DFT results

Calculations on Rb8I4Br3Cl [R-3m] with r2SCAN+rVV10 yield a theoretical E_g (with SOC) of 4.01 eV.
With r2SCAN meta-GGA, we obtain for Nb4WRh [P2/m] an optical absorption per unit volume of a small spherical particle in water between 400 and 700 nm of 12 μm²/μm³ and an optical absorption per unit volume of a small spherical particle in water between 700 and 1350 nm of 2.7 μm²/μm³.
With r2SCAN meta-GGA, we obtain for Y3Cu4As4O2 [I4/mmm] a plasma energy of 3.09 eV, an rms band velocity at the Fermi level of 5.08 ×10⁵ m/s, a product of resistivity and mean free path of 28.1 ×10⁻¹⁶ Ω m², a lowest plasma frequency ω_p of 0.73 eV, an ω_p,max of 3.74 eV and a ρ × λ (best axis) of 19.3 ×10⁻¹⁶ Ω m².
Calculations on Sc3AsTe3 [P6_3/m] with r2SCAN+rVV10 yield a mean Bader charge on scandium atoms of 1.67 e, a mean Bader charge on arsenic atoms of -1.68 e and a mean Bader charge on tellurium atoms of -1.11 e.
Calculations on Sr(SCN)2 [C2/c] with r2SCAN meta-GGA yield a hole mass 34° off the a-axis of 1.2 m0, a hole effective mass along the b axis of 1.9 m0 and a hole mass 34° off the ab-plane normal of 19 m0.
Calculations on Sr3Ca12Zn [P4/mmm] with r2SCAN meta-GGA yield an electric field gradient V_zz at Zn of 3.44 ×10²¹ V/m², an EFG asymmetry (Zn) of 0.00, a magnitude of the Zn quadrupole coupling constant of 10.1 MHz and a highest Zn NQR frequency of 3.04 MHz.
With r2SCAN meta-GGA, we obtain for Y2Au3Ga5 [P-4m2] a wavelength of the dip in R(λ) of 410 nm and a minimum reflectance of the dip of 50 %.
Calculations on AgScCr2O8·2H2O [P-1] with r2SCAN meta-GGA yield an occupation n_4d per Ag atom of 9.8, a band center ε_4d − E_VBM of occupied Ag states of -1.39 eV, an occupation n_3d per Sc atom of 1.1, a band center ε_3d − E_VBM of occupied Sc states of -4.23 eV, an occupation n_3d per Cr atom of 3.9 and a band center ε_3d − E_VBM of occupied Cr states of -4.78 eV.
Calculations on RbPdPSe4 [I4/mcm] with r2SCAN+rVV10 yield a band center ε_4p − E_VBM of occupied Se states of -2.55 eV.
With r2SCAN meta-GGA, we obtain for ordered Pd3In0.75Al0.25 [P4/mmm] a ⟨ε_2^inter⟩ (800–2500 nm) of 25.
With r2SCAN+rVV10, we obtain for KAtBr2 [R-3m] a hole effective mass in the ab plane of 2.7 m0 and a m_h* along c of 2.4 m0.
With r2SCAN meta-GGA, we obtain for ZrAgSn [P63mc] a density of states at the Fermi energy of 0.34 per eV per atom.
With r2SCAN meta-GGA, we obtain for SrAl2Sb2O7 [R32] a magnitude of the Al quadrupole coupling constant of 1.62 MHz, a highest Al NQR frequency of 0.487 MHz, an electric field gradient V_zz at Sb of -34.6 ×10²¹ V/m², an EFG asymmetry (Sb) of 0.00, a magnitude of the Sb quadrupole coupling constant of 454 MHz and a highest Sb NQR frequency of 136 MHz.
With r2SCAN+rVV10, we obtain for Ra2SrN2 [P-3m1] an electric field gradient V_zz at N of -0.71 ×10²¹ V/m², an EFG asymmetry (N) of 0.00, a magnitude of the N quadrupole coupling constant of 0.351 MHz and a highest N NQR frequency of 0.264 MHz.
With r2SCAN meta-GGA, we obtain for CaPtF5 [C2/c] a cohesive energy with SOC of 4.24 eV atom⁻¹.
With r2SCAN meta-GGA, we obtain for NaLi3TiS4 [P-43m] an electron band mass of 2.70 m0.